[r2SCAN meta-GGA] GeSc2Se2Te2, 2D slab, +0.5% biaxial strain in its plane: electronic density of states near the Fermi level (within about 0.2 eV) = 0.234 states/eV per atom
[rigid-ion Morse (force field)] MnO3Ti-II, -3% biaxial strain in the (0001) plane: strain energy Es = 23.30 meV atom⁻¹, half-trace of the in-plane stress tensor (compression negative) = -11.90 GPa
[DFT (PBEsol)] Chevrel phase CaMo6S8, -0.8% uniaxial strain along [0001]: lattice constant a = 9.079 Å, unit-cell parameter c = 11.20 Å, density = 5.435 g cm⁻³, average nearest-neighbor distance = 2.415 Å, minimum distance from Mo to its nearest neighbors = 2.379 Å, first-shell Mo bond distance (max.) = 2.743 Å [experiment: unstrained CaMo6S8 (rhombohedral, R-3): a = 9.19, c = 11.29 Å (hexagonal axes)]
[GFN1-xTB (tight binding)] Al2As2GaP [I-4m2], +3% biaxial strain in the (001) plane: mean atomic volume = 22.7 Å³/atom
[DFT (PBEsol)] BaSb2 [C2/m]: average vF = 6.295 10⁵ m/s, total-energy difference E − E_P21/m = 95.67 meV atom⁻¹
[MACE-MPA-0 (machine-learned potential)] O3SnZr [Pm-3m]: VRH shear modulus G = 58.07 GPa, Hill Young's modulus EH = 155.3 GPa, c11 = 285.1 GPa, c12 = 95.65 GPa, c44 = 41.37 GPa, Poisson's ratio (Hill) = 0.337
[PET-OMat-S (machine-learned potential)] NaVO2S [P4/mmm]: bulk elastic modulus = 117 GPa
[DFT (PBE)] N2TaW [P3m1], -2% uniaxial strain along [0001]: mean atomic volume = 12.6 Å³/atom
[PET-OMat-S (machine-learned potential)] HfFeGe [P-62m]: mean atomic volume = 15.4 Å³/atom
[rigid-ion Morse (force field)] ScAlO3 [R3c], +2.4% uniaxial strain along [11-20]: strain energy Es = 5.495 meV atom⁻¹, uniaxial stress (+ tensile, − compressive) = 7.350 GPa
[LAK] GeNi2 [P63/mmc], at 9 GPa: electronic density of states near the Fermi level (within about 0.2 eV) = 0.536 states/eV per atom
[GW (G0W0@PBEsol)] ReO3-type O3W, -1.5% biaxial strain in the (001) plane: theoretical direct band gap = 2.225 eV [experiment: unstrained O3W (P21/c): smallest direct gap 3.5 eV (direct optical gap, photoelectrochemical)]